Na2VO2(PO4) (P21/c, no. 14) by DFT-r2SCAN -> m_h* (10° from c) 4.7 mₑ, hole effective mass at 10° from the normal to the bc plane 9.4 mₑ, m*_h,b 16 mₑ
Sr6AsN2Cl3 (C2/m) by r2SCAN+rVV10 -> effective mass of holes at 9° to the a-axis 4.5 mₑ, m*_h,b 4.9 mₑ, hole effective mass at 9° from the normal to the ab plane 26 mₑ